DFT results

monoclinic GaRh2Y2 (C2/c) / r²SCAN / main component Vzz of the EFG tensor at Y 6.35 ×10²¹ V/m² / quadrupole asymmetry parameter for yttrium 0.87 / main component Vzz of the EFG tensor at Rh -13.4 ×10²¹ V/m² / quadrupole asymmetry parameter for rhodium 0.98 / main component Vzz of the EFG tensor at Ga -5.99 ×10²¹ V/m² / quadrupole asymmetry parameter for gallium 0.12
B33 HfPt (Cmcm) / r²SCAN / Fermi-level density of states 0.40 per eV per atom